First-principles data

tetragonal lead(IV) fluoride [No. 139], two-dimensional structure, 2 layers / DFT-LDA / ionization potential (IP) 10.8 eV
orthorhombic W2S3Te [No. 44], point defect V_W[0] (site 3 of 3), 24-atom cell / PBE+D3(BJ) / avg. 1NN radial relaxation around the defect (+ outward, − inward) 0.020 Å / largest displacement of a host atom 0.116 Å
MnCrAl2O4Cl4 [Fmm2] / rVV10 / mean separation ⟨d⟩ between manganese and its 4 closest neighbors 2.033 Å
GaTe, neutral Te-on-Ga antisite in a sheet, under +2.4% of biaxial strain in its plane, 36-atom cell, Te-rich / DFT-LDA (remark: doubtful: it includes the strain energy of another functional's geometry) / ΔEf 1.6 eV
B2CTe [R3m], Se substituting for Te, 1 in 7 / DFT (PBE) (remark: doubtful: it includes the strain energy of another functional's geometry) / ΔE_sub -1.9 eV
trigonal SnSi2CGe2 [No. 156], point defect V_Sn[0], 24-atom cell, from the pure elements / SevenNet-0 (machine-learned potential) / ΔEf 2.4 eV
orthorhombic Li2VAlO4 (100) surface [No. 59], 4.0 Å film / DFT (PBEsol) / electron affinity (EA) 2.2 eV
monoclinic Y3InO6 [No. 7] / MACE-MPA-0 (machine-learned potential) / formation energy from the elements -3.1 eV atom⁻¹
monoclinic In3GaP4 (010) surface [No. 8], 8.1 Å film / HSE06@PBE / ionization potential (IP) 5.8 eV
ThSi2-type barium digermanide (110) surface, 6.7 Å film / DFT (PBE) / DOS near EF (about ±0.2 eV) 0.291 states/eV per atom
monoclinic MgPb3I8 [No. 10] / PBE+D3(BJ) / unit cell dimension a 6.932 Å / b lattice parameter 4.407 Å / lattice parameter c 15.64 Å / mass per unit volume 5.772 g cm⁻³ / mean nearest-neighbor separation 3.102 Å / β angle of the conventional unit cell 90.97 deg
hexagonal PdNi (11-20) surface [No. 187], 5.3 Å film / DFT (r2SCAN) / DOS near EF (about ±0.2 eV) 1.020 states/eV per atom / spin polarisation in the vicinity of the Fermi level -70.66 % / largest local magnetic moment (spin contribution) 1.068 μ_B
rhombohedral InGa2Al2As5 (11-20) surface [No. 160], 4.1 Å film / DFT-LDA / electron affinity (EA) 3.8 eV
hexagonal Mg4SSe3 [No. 187] / DFT (PBEsol) / formation energy from the elements -1.2 eV atom⁻¹
monoclinic InGaAl2SeS5 [No. 6] / PET-OMat-S (machine-learned potential) / formation energy from the elements -0.8 eV atom⁻¹
monoclinic LuVS6 [No. 6], two-dimensional structure, 1 layer / vdW-DF-C09 / cleavage energy Ecl 0.5 J/m²